## rhombohedral RbNdO₂(101̄4) with a CsCl-type ErMg(100) overlayer
r2SCAN+rVV10 results
remark: this method failed a lab check: work of separation
work of separation: 1.70 J m⁻²

## monoclinic InGa₃N₄(010) [wurtzite (11-20)] with a B2 LiTl(100) overlayer
r2SCAN+rVV10 results
remark: this method failed a lab check: work of separation
work of separation: 1.51 J m⁻²